| formula | symmetry | case | theory | result | lab value |
|---|---|---|---|---|---|
| Ca2V2O7 | C2/m | - | r2SCAN | G 32 GPa; E-modulus 84 GPa | - |
| rhombohedral Zr₃C₂ | R3̄m | interstitial nitrogen atom | r2SCAN | single-atom nitrogen binding energy in the host 3.66 eV; relaxation volume Ω_rel of an interstitial nitrogen atom -3.5 Å³; total magnetic moment of the cell with one extra N atom relative to the pristine cell 0.00 μ_B | - |
| triclinic Ga₂BaSiSe₆ | P1 | - | r2SCAN+rVV10 | G 17 GPa; E-modulus 45 GPa | - |
| rhombohedral ZrKS₂ | R3̄m | - | r2SCAN | mean atomic volume 22 Å³/atom | - |
| tetragonal SnCu₂Y₂ | P4/mbm | - | r2SCAN | density ρ 6.71 g cm⁻³; ΔE vs. competing phases 55 meV/atom; atomization energy per atom 4.35 eV atom⁻¹; electronic density of states at the Fermi level N(EF) 0.54 per eV per atom | - |
| tetragonal MoSc₂ | P4/nmm | - | r2SCAN | density ρ 4.81 g cm⁻³; ΔE vs. competing phases 45 meV/atom; atomization energy per atom 4.51 eV atom⁻¹; electronic density of states at the Fermi level N(EF) 0.76 per eV per atom | - |
| triclinic Ni₇MgBa₈F₃₂ | P1 | - | r2SCAN+U | mean atomic volume 15 Å³/atom | - |
| trigonal GaYTeO₆ | P3̄1c | - | r2SCAN | formation energy per atom -2.2 eV atom⁻¹ | - |
| monoclinic Al₅As₃S₃ | Cm | - | r2SCAN+rVV10 | density ρ 3.10 g cm⁻³; ΔE vs. competing phases 42 meV/atom; atomization energy per atom 4.24 eV atom⁻¹ | - |
| trigonal AlFe₈Ta₃ | P3m1 | (011̄1) facet | r2SCAN | E_surf 2.7 J/m² | - |
| orthorhombic AlCa₃As₃ | Pnma | - | r2SCANh | formation energy per atom -1.3 eV atom⁻¹ | - |
| monoclinic Nb₂O₃ | C2/c | - | r2SCAN | B0 232 GPa | - |
| cubic Mg₃As₂ | Ia3̄ | - | r2SCAN+rVV10 | computed E_gap 1.8 eV | band gap 2.6 eV (cubic) |
| orthorhombic MgCa₂Sb₂ | Pnma | - | r2SCAN+rVV10 | B0 36 GPa | - |
| triclinic ZnPb₁₁Cs₁₂Br₂₄Cl₁₂ | P1 | - | HSEsol | density ρ 4.82 g cm⁻³; ΔE vs. competing phases 21 meV/atom | - |
| rhombohedral MnLiI₃ | R3̄ | - | r2SCAN+U+rVV10 | G 12 GPa; E-modulus 31 GPa | - |